ferroelectric orthorhombic hafnium dioxide, nearest-neighbor C_O–F_O pair, charge 0, spin 1/2, on the O site with 3 Hf at a mean 2.10 Å and the O site with 4 Hf at a mean 2.18 Å, about C1 symmetry, nucleus: Hf with 6 O at 2.07 to 2.30 Å and 1 C at 2.23 Å, 2.23 Å from the atom with the most spin
functional: HSE06
remark: this charge is never the stable one; the electron may be partly the host's own; the isotropic part lacks core polarization
isotropic hyperfine coupling constant of ¹⁷⁷Hf: 89.6 MHz
axial part (A∥ − A_iso)/2 of the ¹⁷⁷Hf hyperfine tensor: 13.2 MHz